First-principles data

Ti-doped antipolar orthorhombic Pbca Hf$_{0.5}$Zr$_{0.5}$O$_{2}$ with 6.25% of the cation sites occupied by Ti, epitaxially strained to the (001) plane of the polar phase at +2% biaxial strain, in its own lowest-energy orientation, single Hf$_{15}$Zr$_{15}$Ti$_{2}$O$_{64}$ SQS by r²SCAN+rVV10 -> mean Bader charge of Ti 2.35 e, mean Bader charge of Hf 2.73 e, mean Bader charge of Zr 2.69 e, mean Bader charge of O -1.34 e
polar o-HfO$_{2}$ with 6.25% of the cations replaced by Ti, epitaxially strained to the (001) plane of the polar phase at +3% biaxial strain, in its own lowest-energy orientation, single Hf$_{30}$Ti$_{2}$O$_{64}$ SQS by r²SCAN+rVV10 -> mean Bader charge of Ti 2.36 e, mean Bader charge of Hf 2.73 e, mean Bader charge of O -1.36 e
polar orthorhombic (Pca21) ZrO2 with Ti on 6.25% of the cation sites, clamped to the polar phase's (111) plane at +3% biaxial strain, in its own lowest orientation, one quasi-random Zr30Ti2O64 cell by r²SCAN+rVV10 (remark: the best-oriented polar phase is strongly distorted) -> mean Bader charge of Ti 2.36 e, mean Bader charge of Zr 2.69 e, mean Bader charge of O -1.33 e